[HSE06] TiPdSi [P63mc]: electronic DOS in a window of about ±0.2 eV centered on the Fermi energy = 0.274 states/eV per atom, GH = 73.78 GPa, VRH Young's modulus = 192.5 GPa, E − E(Pnma) = 126.9 meV atom⁻¹, VRH Poisson's ratio = 0.305, polycrystalline longitudinal sound velocity = 6.256 km s⁻¹
[EV93] Co₄Cu₅Ni [No. 10], +1.6% uniaxial strain along [100], other dimensions held: electronic DOS in a window of about ±0.2 eV centered on the Fermi energy = 0.939 states/eV per atom, spin polarization P close to the Fermi level = -64.36 %, maximum local spin moment = 1.783 μB
[r2SCAN] Mg3AuAg2 [P4/mmm]: electronic DOS in a window of about ±0.2 eV centered on the Fermi energy = 0.278 states/eV per atom
[LDA] W3Mo2Ru3 [Pm], at 20 GPa: electronic DOS in a window of about ±0.2 eV centered on the Fermi energy = 0.950 states/eV per atom
[vdW-DF-cx] InAl3N2As2 [Cm], at 3 GPa: electronic DOS in a window of about ±0.2 eV centered on the Fermi energy = 0.057 states/eV per atom
[AM05] AuPd₃Ti₄ [No. 6], on the lattice of Zr4Pd3Au: electronic DOS in a window of about ±0.2 eV centered on the Fermi energy = 1.403 states/eV per atom
[PBEsol] AlMn₃Nb₂ [No. 65]: electronic DOS in a window of about ±0.2 eV centered on the Fermi energy = 0.799 states/eV per atom, spin polarization P close to the Fermi level = -67.71 %, maximum local spin moment = 0.759 μB
[PBEsol] CGe₂Si₂ [No. 44], at 4 GPa: electronic DOS in a window of about ±0.2 eV centered on the Fermi energy = 0.126 states/eV per atom